{"formula": "HZO", "case": "C diffusing interstitially, ordered ferroelectric, charge state -2", "xc": "RPA+ on HSE06's orbitals", "remark": "this method missed its lab check", "E_mig for diffusion along [1 0 0] [eV]": 1.14}
{"formula": "rhombohedral antimony(III) selenide", "case": "Se vacancy (Va_Se) diffusion, ion charge: -2, path: the easiest", "xc": "r2SCAN+rVV10 on a learned potential's paths", "migration energy barrier [eV]": 0.52}
{"formula": "BaMo3O10", "sg": "P21/c", "case": "Ba migration by the vacancy mechanism, charge: 2, path: the easiest", "xc": "r2SCAN on a learned potential's paths", "migration energy barrier [eV]": 2.09}
{"formula": "zirconium oxide", "case": "diffusion of the Mg_Zr-Va_Zr complex, monoclinic, charge state -6", "xc": "r2SCAN meta-GGA", "remark": "The guest and the vacancy have formal charges of one sign, so they may repel, and be kept together only by the definition; this method missed its lab check", "E_mig for diffusion along [0 0 1] [eV]": 1.89}
{"formula": "strontium zirconium oxide (Sr2Zr7O16)", "sg": "R-3, no. 148", "case": "O vacancy (Va_O) diffusion, ion charge: -2, path: the easiest", "xc": "r2SCAN on a learned potential's paths", "migration energy barrier [eV]": 1.37}
{"formula": "silicon dioxide", "case": "Cu diffusing interstitially, α-quartz, charge state +1", "xc": "RPA+ on HSE06's orbitals", "remark": "this method missed its lab check", "E_mig for diffusion along [0 0 1] [eV]": 0.04}
{"formula": "SrTiO3", "case": "Ti migration by the vacancy mechanism, tetragonal, charge -4", "xc": "r2SCAN meta-GGA", "remark": "The elastic band doubled back on itself, so its highest point may not be the hop's lowest saddle; not checked against measurements", "activation energy for one hop over the second-shortest distance (3.91 Å) [eV]": 5.16}
{"formula": "Nb", "sg": "Im-3m", "case": "W migration by the vacancy mechanism, bcc, on Nb's site, paired with a vacancy of Nb", "xc": "r2SCAN meta-GGA", "migration barrier for 3D diffusion [eV]": 1.38, "energy at the top of the highest solute-atom jump [eV]": 1.38, "activation energy of diffusion [eV]": 4.11, "vacancy formation energy (VFE) [eV]": 2.82, "solute-vacancy binding energy (positive = attractive) [eV]": 0.09, "experiment": "Nb (Im-3m): activation energy of diffusion = 6.76 eV (for W)"}